| Formula | Space group | System | Theory | Remark | Result |
|---|---|---|---|---|---|
| HfZn₅Zr₄ | #123 | Mo_{Hf} center, 1 in 4 | DFT-PBEsol | - | DOS near E_F (about ±0.4 eV) 0.576 states/eV per atom |
| As₃SSn₄ | #65 | neutral Vac_{As} center (site 2 of 2), 32-atom cell | DFT-r2SCAN | - | DOS near E_F (about ±0.4 eV) 0.364 states/eV per atom |
| InPd₄Sc₂Y | #166 | neutral Sc_{Y} center, 32-atom cell | DFT (LDA) | - | DOS near E_F (about ±0.4 eV) 0.618 states/eV per atom |
| Ag₂AuPt | #25 | Zn_{Ag} center (next to 6 Ag, 4 Au and 2 Pt), 1 in 16 | r2SCAN+rVV10 | - | DOS near E_F (about ±0.4 eV) 0.337 states/eV per atom |
| inverse perovskite Ca₃NTl | - | - | r2SCAN+D3(BJ) | - | DOS near E_F (about ±0.4 eV) 0.637 states/eV per atom |
| InNZr₂ | #194 | B_{N} center, 1 in 8 | DFT-r2SCAN | - | DOS near E_F (about ±0.4 eV) 0.375 states/eV per atom |
| Mg2IrSi2 | P4/mbm | neutral Ir interstitial, 40-atom cell | DFT-PBEsol | - | DOS near E_F (about ±0.4 eV) 0.225 states/eV per atom |
| CoInPt₆ | #47 | Pd_{Co} center, 1 in 4 | DFT-PBEsol | - | DOS near E_F (about ±0.4 eV) 1.029 states/eV per atom; spin polarisation in the vicinity of the Fermi level -6.12 %; total magnetic moment per cell 2.705 μ_B; largest on-site spin moment 2.163 μ_B |
| PtV2Te6 | - | Sb substituting for Te (next to 1 Pt and 2 V) in a sheet, 1 in 18 | TM | - | DOS near E_F (about ±0.4 eV) 0.508 states/eV per atom; spin polarisation in the vicinity of the Fermi level 37.04 %; largest on-site spin moment 1.671 μ_B |
| Ni3Ag7Cu2Sn4 | Pm | Au substituting for Cu (next to 4 Ag, 4 Ni and 4 Sn), 1 in 4 | SOGGA11 | - | DOS near E_F (about ±0.4 eV) 0.443 states/eV per atom |
| Al₂Ni₂Sc | #129 | Ta_{Sc} center, 1 in 8 | DFT-PBEsol | - | DOS near E_F (about ±0.4 eV) 0.663 states/eV per atom |
| CHf₃N₅Zr₃ | #25 | - | DFT-HSE06 | - | DOS near E_F (about ±0.4 eV) 0.227 states/eV per atom |
| Al₄Ta₂Zr | #139 | neutral Al_{Zr} center, 28-atom cell | BLYP | - | DOS near E_F (about ±0.4 eV) 0.471 states/eV per atom |
| Hf2ZrIr9 | P4/mmm | Pd substituting for Ir (site 3 of 4), 11.1% Pd | HSE12+SOC | - | DOS near E_F (about ±0.4 eV) 0.401 states/eV per atom |
| AuCuInSn3 | P3m1 | neutral Au vacancy (next to 1 Au, 1 Cu and 6 Sn), 36-atom cell | BEEF-vdW | - | DOS near E_F (about ±0.4 eV) 0.397 states/eV per atom |
| Al₂NiO₄ | #141 | Rh_{Ni} center, 1 in 4 | BEEF-vdW | - | DOS near E_F (about ±0.4 eV) 0.432 states/eV per atom; spin polarisation in the vicinity of the Fermi level -75.78 %; total magnetic moment per cell 8.99 μ_B; largest on-site spin moment 2.154 μ_B |
| Ru2CoNi2Al3 | R3m | - | HSE03 | - | DOS near E_F (about ±0.4 eV) 0.363 states/eV per atom; spin polarisation in the vicinity of the Fermi level -25.39 %; largest on-site spin moment 2.295 μ_B |
| AuCuPd₆Sn₄ | #164 | - | DFT-HSE06 | - | DOS near E_F (about ±0.4 eV) 0.259 states/eV per atom |
| Al₃Ti₂Zn | #10 | - | DFT (LDA) | - | DOS near E_F (about ±0.4 eV) 0.515 states/eV per atom |
| SrAu10Zn2 | P-1 | neutral Zn-on-Au antisite (site 2 of 6), 26-atom cell | DFT (LDA) | - | DOS near E_F (about ±0.4 eV) 0.278 states/eV per atom |
| AlCu₁₁ | #189 | Pd_{Cu} center (site 4 of 4), 1 in 33 | DFT-HSE06 | doubtful | DOS near E_F (about ±0.4 eV) 0.209 states/eV per atom |
| CMoN₄Nb₄ | #156 | neutral Vac_{Mo} center, 40-atom cell | DFT-PBEsol | - | DOS near E_F (about ±0.4 eV) 0.301 states/eV per atom |
| Ba₂Ga₃In₅ | #115 | - | WC | - | DOS near E_F (about ±0.4 eV) 0.309 states/eV per atom |
| CoFe₄MnNi₂ | #10 | - | vdW-DF2 | doubtful | DOS near E_F (about ±0.4 eV) 1.257 states/eV per atom; spin polarisation in the vicinity of the Fermi level 1.55 %; largest on-site spin moment 2.103 μ_B |